DFT (PBEsol) gives a neutral Cu vacancy (VCu) (site 4 of 4) in PtPd2Cu9 (space group P4/mmm) (48-atom cell) a density of states within about 0.4 eV of the Fermi level of 0.441 states/eV per atom. WC predicts that a Co-for-Ni substitution (CoNi) (next to 1 Ti and 7 Zn) in TiNi3Zn2 (space group P-3m1) (16.7% Co) has a density of states within about 0.4 eV of the Fermi level of 0.725 states/eV per atom. DFT (PBEsol) gives Si substituting for Pt in B20 PtAl (space group P213) (6.25% Si) a density of states within about 0.4 eV of the Fermi level of 0.222 states/eV per atom. DFT (PBEsol) predicts that a neutral Yb-on-In antisite defect (YbIn) in Yb2Pd2In (space group P4/mbm) (40-atom cell) (remark: doubtful: the average over energy may be far from the value at the Fermi level itself, and can even change the other way) has a density of states within about 0.4 eV of the Fermi level of 5.421 states/eV per atom. hybrid DFT (HSE06) predicts that Ba2Au3Ga4Ge (space group P-4m2) has a density of states within about 0.4 eV of the Fermi level of 0.427 states/eV per atom. DFT (r2SCAN) predicts that a neutral Ni self-interstitial (Ni_i) in ZrNiSi (space group Pnma) (24-atom cell) (remark: doubtful: the average over energy may be far from the value at the Fermi level itself, and can even change the other way) has a density of states within about 0.4 eV of the Fermi level of 0.480 states/eV per atom. DFT (PBEsol) predicts that a neutral interstitial N atom (N_i) in MgRhCu2 (space group P4/mmm) (32-atom cell) has a density of states within about 0.4 eV of the Fermi level of 0.416 states/eV per atom. BEEF-vdW gives a neutral Mo-on-Ta antisite defect (MoTa) in TaMo7 (space group P4/mmm) (32-atom cell) a density of states within about 0.4 eV of the Fermi level of 0.589 states/eV per atom. HSE03 predicts that an Ag-for-Ge substitution (AgGe) in L12 Fe3Ge (25% Ag) has a density of states within about 0.4 eV of the Fermi level of 0.606 states/eV per atom, a spin polarisation near the Fermi level of -54.64 %, a net spin moment of the cell of 34.68 μB and a largest spin moment on one atom of 3.062 μB. rev-vdW-DF2 predicts that a neutral Pd vacancy (VPd) (site 3 of 3) in Mg6Pd5Sn (space group C2/m) (24-atom cell) has a density of states within about 0.4 eV of the Fermi level of 0.350 states/eV per atom. DFT (r2SCAN) predicts that a Ga-for-Zn substitution (GaZn) in W2Ir3Zn (space group P4/mmm) (1 in 4) has a density of states within about 0.4 eV of the Fermi level of 0.394 states/eV per atom. hybrid DFT (HSE06) predicts that a W-for-vanadium substitution (W_V) in V4Al5 (space group I4/mmm) (1 in 12) has a density of states within about 0.4 eV of the Fermi level of 0.464 states/eV per atom.